r2SCAN predicts that Ga1 Ni5 Sb1 [P4/mmm, #123] has a formation energy of -0.18 eV per atom.

r2SCAN+U+rVV10 gives Mo1 O5 V1 [Cm, #8] an effective density of valence states at 300 K of 2e+20 per cm³, a distance to the next valence band of its spin of 1.47 eV and a distance to the valence top of the other spin of 1.59 eV.

r2SCAN predicts that Al1 Ga2 Ir3 [P4/mmm, #123] has a bulk modulus of 248 GPa.

r2SCAN + spin-orbit coupling gives Cs3 F5 Pd1 [P4/mbm, #127] a valence spin splitting of 0.00 meV, a valence spin splitting coefficient α of 0.00 eV Å, a conduction spin splitting of 0.00 meV and a conduction spin splitting coefficient α of 0.00 eV Å.

r2SCAN predicts that Al12 Ga3 Zn1 [P4/mmm, #123] has a unscreened plasma energy of free electrons of 11.06 eV, a least unscreened plasma energy over polarisations of 10.87 eV, a lowest plasmon of 15.32 eV, a plasmonic quality −ε1/ε2 at 633 nm of 1.8, a sunlight absorbed by an opaque piece of 9 % and a daylight through a 10 nm film of 7 %.

r2SCAN predicts that Al2 In1 Sc1 [P4/mmm, #123] has a resistivity times mean free path along worst axis of 15.2 ×10⁻¹⁶ Ω m².

r2SCAN gives La1 Pt2 Zn1 [R-3m, #166] an electrons per atom (filled shells, Zn 3d) of 10 and a band centre from the Fermi level (filled shells, Zn 3d) of -7.28 eV.

r2SCAN+rVV10 predicts that Cd1 P1 Rb1 [P-6m2, #187] has an electron mass (in the ab plane) of 0.065 m_e and an electron mass (along c) of 0.34 m_e.

r2SCAN predicts that Cu1 Gd1 O1 S1 [P4/nmm, #129] has a mean Bader basin volume (Gd) of 15.1 Å³, a mean Bader basin volume (Cu) of 12.4 Å³, a mean Bader basin volume (O) of 12.0 Å³ and a mean Bader basin volume (S) of 22.3 Å³.

r2SCAN+U shifted to the HSE06 gap gives Tl3Ni2CoF9 [P-3m1] a refractive index at long wavelengths of 1.83, an electronic permittivity of 3.37, a refractive index at 589 nm of 1.87, a birefringence at long wavelengths of 0.000, a birefringence at 589 nm of 0.001 and a Abbe number of 34.

r2SCAN gives Mo6 Nb3 Ta1 W2 [Immm, #71] a permittivity at 633 nm (ε1) of -3.0 and a permittivity at 633 nm (ε2) of 28.

r2SCAN gives In2 P4 Si1 Sn1 [Fmm2, #42] a field gradient Vzz (In) of -5.77 ×10²¹ V/m², a field gradient's asymmetry (In) of 0.23, a quadrupole coupling size (In) of 108 MHz, a highest NQR line (In) of 17.9 MHz, a field gradient Vzz (Sn) of -5.94 ×10²¹ V/m² and a field gradient's asymmetry (Sn) of 0.11.

r2SCAN gives Al1 Cr4 Si1 [P4/mmm, #123] a magnetisation of 0.12 T and a spin polarisation at Fermi level of 41 %.

r2SCAN gives Al1 Co2 Hf2 Ir2 Mg1 [P-4m2, #115] a calculated band gap of 0.00 eV.

r2SCAN gives Na1 O6 U1 V1 [P21/c, #14] an electron mass (along b) of 3.5 m_e and an electron mass (along c) of 7.0 m_e.

r2SCAN+rVV10 gives PrPdSb2 [P4/nmm] a bulk modulus of 74 GPa.